First-principles data

| compound | case | functional | remark | result |
|---|---|---|---|---|
| a-Si3N4 with 4.3 NH2/nm² and 4.3 NH/nm² | N atom (in C6H18HfN3; bonded to 2 C and Hf; N-C 1.45 Å, N-Hf 2.02 Å) of the adsorbed product of the step N-H* + Hf(NMe2)4 → N-Hf(NMe2)3* + HNMe2, θ = 0.86 nm⁻² | HSE06 ΔSCF on r2SCAN+rVV10 geometries | its lab check passed, but had no case like this; one small patch, and a learned potential made the glass; the surface is metastable, as it has a lower form; the product may have lower forms | N 1s core ionization energy (relative to the vacuum level of the surface with no adsorbate, calibrated using one experimental peak) 402.24 eV; XPS chemical shift of N 1s from the substrate component 1.17 eV |
| α-cristobalite-type SiO2(101) with a surface NH2 concentration of 4.9 × 10¹⁸ m⁻² | surface N atom (bonded to H and Si, and to Si of the adsorbate; level with the adsorbate-free surface's top heavy atom) beside the adsorbed product of the step N-H* + SiMe3(NMe2) → N-SiMe3* + HNMe2, θ = 0.61 nm⁻² | HSE06 ΔSCF on r2SCAN+rVV10 geometries | its lab check passed, but had no case like this; one of several forms of this termination; the surface is metastable, as it has a lower form; the product may have lower forms | N 1s core ionization energy (relative to the vacuum level of the surface with no adsorbate, calibrated using one experimental peak) 402.10 eV |
| Ru(0001) with one hcp-bound O atom per four top-layer Ru atoms (2×2 periodicity) | N atom (bonded to N, and to Ru of the surface) of intact adsorbed N2O, θ = 0.99 nm⁻² | RPBE ΔSCF on r2SCAN+rVV10 geometries | at best metastable, as a reacted form is lower | binding energy of the N 1s photoemission line (zero at the Fermi level, calibrated using one measured line) 400.32 eV |
| (111) surface of TiN with a full oxygen overlayer where the next nitrogen layer would lie and hydrogen on every third oxygen atom | N atom (in H5N2, which has no bond to the surface; bonded to 3 H and N; donating 2 H bonds to O) of reacted N2H4 (turned into H5N2 (with H from the slab, with no bond to the surface)), θ = 1.08 nm⁻² | r2SCAN ΔSCF on r2SCAN+rVV10 geometries | its lab check passed, but had no case like this; an idealized termination; other products may be lower; a charge-transfer final state, so the main line may lie higher | binding energy of the N 1s photoemission line (zero at the Fermi level, calibrated using one measured line) 403.03 eV; XPS chemical shift of N 1s from the substrate component 5.82 eV; final-state term of ΔEB(N 1s) relative to the substrate peak 2.33 eV |
| AlN(0001), with NH2 on three in four of the top Al atoms and NH3 on the rest | surface N atom (bonded to 2 H and Al, and to Al of the adsorbate; accepting an H bond from N, donating 2 H bonds to N; 0.1 Å above the adsorbate-free surface's top heavy atom) beside intact adsorbed AlMe3, coverage 1.00 per nm² | HSE06 ΔSCF on r2SCAN+rVV10 geometries | its lab check passed, but had no case like this; the slab has an unscreened polarization field; the slab's own field lowers the top's lines by roughly 0.55 eV against the substrate's | N 1s core ionization energy (relative to the vacuum level of the surface with no adsorbate, calibrated using one experimental peak) 401.97 eV; XPS chemical shift of N 1s from the substrate component 1.21 eV |